Simulation summary

crystal & space group & case & theory & remark & result \\
\hline
lithium tantalate & #62 & substitutional W on the Ta site & r²SCAN with HSE06 band edges & - & ZPL for capture of a valence-band hole (initial charge state 0) 3.38 eV; relaxation energy E_rel (hole capture, initial charge 0) 0.93 eV; mean phonon energy ħω for hole capture at q = 0 85 meV; PL band maximum ħω_max for radiative capture of a VBM hole in charge state 0 2.45 eV; emission FWHM at 300 K for hole capture in charge state 0 0.69 eV \\
IrCaF6 & #148 & - & r2SCAN & - & absolute value of the spin moment μS at the Ir site (SOC included) 0.09 μ_B; total spin magnetic moment with spin-orbit coupling 0.17 μB per formula unit \\
LaCaN & #156 & - & r²SCAN+rVV10 & - & total magnetic moment per atom 0.00 μ_B/atom \\
yttrium oxyfluoride & #62 & substitutional C on the O site, under the most favorable growth conditions for the defect & r²SCAN with HSE06 band edges & - & formation energy in the +2 charge state with the Fermi level at the valence band maximum -2.51 eV \\
PdIrMg4Ge2 & #187 & - & r2SCAN & - & main component Vzz of the EFG tensor at Ir 4.82 ×10²¹ V/m²; electric field gradient asymmetry η at the iridium nucleus 0.00; size of the Ir NMR quadrupolar coupling CQ 95.2 MHz; frequency of the uppermost Ir NQR line 47.6 MHz \\
Ca12AgZn6 & Im-3 & - & r2SCAN & - & ħω_p 2.24 eV; spin polarization of the current 15 % \\
CuCeAsH & #164 & - & r2SCAN & - & size of the As NMR quadrupolar coupling CQ 19.3 MHz; frequency of the uppermost As NQR line 9.66 MHz; main component Vzz of the EFG tensor at H 0.31 ×10²¹ V/m²; electric field gradient asymmetry η at the hydrogen nucleus 0.00; size of the H NMR quadrupolar coupling CQ 0.021 MHz; frequency of the uppermost H NQR line 0.016 MHz \\
In2ZnAg2S5 & #8 & - & r²SCAN + SOC & The undoped crystal's own electrons and holes change the coefficient by 10 μV/K or more up to 10¹⁸ per cm³ at 600 K and up to 10¹⁹ at 900 K, and the second set's often at heavier doping and lower temperature too. Those values, of which some even have their sign reversed, hang on the gap, and on giving electrons and holes the same relaxation time. r2SCAN usually makes a gap too narrow. HSE06 gives these bands a gap of 1.25 eV & intrinsic thermopower at 300 K -650 μV K⁻¹ \\